We ran B2GP-PLYP-D3(BJ)//ωB97X-D3(BJ) on gaseous ScH2⁺ (singlet, cation of: scandium dihydride) (remark: a ground state's spin is unsure) and found that its electronic energy of the triplet state with respect to the singlet state is 0.01 eV. When gaseous Rh(OMe)3 (name: trimethoxorhodium) is calculated with B2GP-PLYP-D3(BJ)//ωB97X-D3(BJ), the electronic energy of the triplet state with respect to the singlet state is 0.50 eV. When gaseous ZrHF2⁻ (singlet, anion of: difluorohydridozirconium) is calculated with r²SCAN-D4//ωB97X-D3(BJ), the electronic energy of the triplet state with respect to the singlet state is 0.11 eV. When gaseous La(SH)2⁻ (singlet, anion of: bis(sulfanyl)lanthanum) is calculated with r²SCAN-D4//ωB97X-D3(BJ) (remark: a ground state's spin is unsure), the electronic energy of the triplet state with respect to the singlet state is -0.07 eV. When gaseous OsOF⁺ (singlet, cation of: fluorooxoosmium) is calculated with ωB97M-V//ωB97X-D3(BJ) (remark: a ground state's spin is unsure; spin-contaminated), the electronic energy of the triplet state with respect to the singlet state is 0.11 eV. When gaseous WF2(OH)⁺ (singlet, cation of: difluoro(hydroxo)tungsten) is calculated with B2GP-PLYP-D3(BJ)//ωB97X-D3(BJ) (remark: a ground state's spin is unsure), the electronic energy of the triplet state with respect to the singlet state is 0.02 eV. We ran B2GP-PLYP-D3(BJ)//ωB97X-D3(BJ) on gaseous Hf(OiPr)⁺ (singlet, cation of: isopropoxohafnium) and found that its electronic energy of the triplet state with respect to the singlet state is 0.59 eV. We ran ωB97M-V//ωB97X-D3(BJ) on gaseous La(SH) (name: (sulfanyl)lanthanum) (remark: spin-contaminated) and found that its electronic energy of the triplet state with respect to the singlet state is 0.22 eV. When gaseous AsFCl⁻ (singlet, anion of: chlorofluoroarsenic) is calculated with ωB97M-V//ωB97X-D3(BJ), the electronic energy of the triplet state with respect to the singlet state is 0.17 eV. When gaseous Cu(NH2)(acac)⁺ (singlet, cation of: (acetylacetonato)(amido)copper) is calculated with B2GP-PLYP-D3(BJ)//ωB97X-D3(BJ) (remark: a ground state's spin is unsure), the electronic energy of the triplet state with respect to the singlet state is 0.28 eV. When gaseous HfHF (name: fluorohydridohafnium) is calculated with PBE0-D3(BJ)//ωB97X-D3(BJ), the electronic energy of the triplet state with respect to the singlet state is 0.23 eV. We ran r²SCAN-D4//ωB97X-D3(BJ) on gaseous W(CO)2(NO)⁻ (singlet, anion of: dicarbonyl(nitrosyl)tungsten) (remark: a ground state's spin is unsure) and found that its electronic energy of the triplet state with respect to the singlet state is 0.06 eV. When gaseous TiHCl2⁺ (singlet, cation of: dichlorohydridotitanium) is calculated with r²SCAN-D4//ωB97X-D3(BJ) (remark: a ground state's spin is unsure), the electronic energy of the triplet state with respect to the singlet state is 0.70 eV. When gaseous RuO2F2 (name: difluorodioxoruthenium) is calculated with B2GP-PLYP-D3(BJ)//ωB97X-D3(BJ), the electronic energy of the triplet state with respect to the singlet state is 0.64 eV. When gaseous Ta(OEt)2⁺ (singlet, cation of: diethoxotantalum) is calculated with PBE0-D3(BJ)//ωB97X-D3(BJ) (remark: a ground state's spin is unsure), the electronic energy of the triplet state with respect to the singlet state is -0.01 eV. When gaseous TaFCl2 (name: dichlorofluorotantalum) is calculated with B2GP-PLYP-D3(BJ)//ωB97X-D3(BJ) (remark: a ground state's spin is unsure), the electronic energy of the triplet state with respect to the singlet state is 0.08 eV. When gaseous Zr(NMe2)3⁻ (singlet, anion of: tris(dimethylamido)zirconium) is calculated with PBE0-D3(BJ)//ωB97X-D3(BJ) (remark: more diffuse functions might bind the anion more), the electronic energy of the triplet state with respect to the singlet state is 0.37 eV. We ran r²SCAN-D4//ωB97X-D3(BJ) on gaseous Co(SiCl3)(CO)3 (name: tricarbonyl(trichlorosilyl)cobalt) and found that its electronic energy of the triplet state with respect to the singlet state is 0.76 eV. When gaseous CClI (name: chloroiodomethylene) is calculated with B2GP-PLYP-D3(BJ)//ωB97X-D3(BJ), the electronic energy of the triplet state with respect to the singlet state is 0.49 eV. We ran ωB97M-V//ωB97X-D3(BJ) on gaseous HfI(NMe2)2⁻ (singlet, anion of: bis(dimethylamido)iodohafnium) and found that its electronic energy of the triplet state with respect to the singlet state is 0.54 eV. When gaseous RuO2Cl2 (name: dichlorodioxoruthenium) is calculated with ωB97M-V//ωB97X-D3(BJ), the electronic energy of the triplet state with respect to the singlet state is 0.41 eV. We ran ωB97M-V//ωB97X-D3(BJ) on gaseous TaF2Cl2⁻ (singlet, anion of: dichlorodifluorotantalum) and found that its electronic energy of the triplet state with respect to the singlet state is 0.28 eV. We ran ωB97M-V//ωB97X-D3(BJ) on gaseous RuOF2 (name: difluorooxoruthenium) and found that its electronic energy of the triplet state with respect to the singlet state is 0.16 eV. When gaseous HfCp2Me⁻ (singlet, anion of: bis(cyclopentadienyl)(methyl)hafnium) is calculated with B2GP-PLYP-D3(BJ)//ωB97X-D3(BJ) (remark: more diffuse functions might bind the anion more), the electronic energy of the triplet state with respect to the singlet state is 0.28 eV.